First-principles data

According to PBE+D3(BJ), a (11-20) slab of In₂PAs (R3m) (t_film = 4.2 Å) has an ionization energy of 5.17 eV.

According to DFT (PBE), a (110) slab of IrCoAl₂ (approximately 8 Å thick, with Pt on the outermost Al sites) has an electron work function of 5.46 eV.

At the DFT (r2SCAN) level, V3Bi2 (R-3m) shows a calculated band-gap energy of 0.00 eV.

At the r2SCAN+D3(BJ)-ATM level, P(C) (site 2 of 6) in TiSiC₂ (P3m1) (site fraction 1/24) shows a calculated widest DOS gap near the Fermi level EF of 0.732 eV and a calculated E_gap (HOMO-LUMO) of 0.363 eV.

At the revPBE level, V2NbTa2C5 (Immm) (remark: doubtful: it includes the strain energy of another functional's geometry) shows an E_f of -0.55 eV per atom.

At the DFT (PBE) level, In₃AlO₆ (R3) shows an a-axis lattice constant of 5.392 angstrom, a cell length c of 14.26 angstrom, a mass per unit volume of 6.485 g/cc, an average nearest-neighbour interatomic distance of 2.017 angstrom and a mean In–neighbor distance (6 nearest neighbors) of 2.219 angstrom.

According to DFT (PBE), a (0001) slab of GaInO₃ (R-3) (t_film = 4.7 Å) (remark: doubtful: it includes the strain energy of another functional's geometry) has a surface energy per unit area of 1.13 J/m².

According to DFT (r2SCAN), GeTe (P6₃/mmc) (remark: doubtful) has an electronic density of states near the Fermi level (within about 0.2 eV) of 0.127 states/eV per atom.

At the rev-vdW-DF2 level, a 2D form of CrCl₃ (C2/m) (1 ML) shows a largest atomic spin magnetic moment of 2.843 μB.

At the HSE06@PBE level, Mg₄SiGe (R-3m) shows a calculated minimum direct energy gap of 1.371 eV.

According to optB88-vdW, La(Cd) in CdZnO₂ (P3m1) (site fraction 1/9) has a substitution energy E_sub of -4.98 eV.

At the MACE-MPA-0 (machine-learned potential) level, a (1 1 0) slab of orthorhombic tridymite (SiO₂) (C222₁) (t_film = 13.2 Å) shows a surface energy per unit area of 1.69 J/m². Measurements on SiO2 (amorphous) find a mean surface energy of 0.26 J/m² (siloxane (Si-O-Si) surface).

According to DFT (PBEsol), ZnSe has a highest Γ-point phonon frequency of the simulation cell of 215.3 cm-1.

According to HSEsol, Pb₂Ti₂O₅S (Amm2) has a calculated band-gap energy of 2.72 eV.

According to DFT (PBE), a (11-20) slab of NaCuCl₂ (P3m1) (t_film = 6.1 Å) has a surface energy per unit area of 0.00 J/m².

According to DFT (PBE), Si(N) (next to 3 Al and 3 Y) in Y₂ScAlN₄ (R-3m) (site fraction 1/16) has an a-axis lattice constant of 3.390 angstrom, a cell length c of 32.36 angstrom, an average nearest-neighbor distance at the 6-coordinate dopant site of 2.543 angstrom and an atomic volume change ΔΩ/Ω0 of 8.356 %.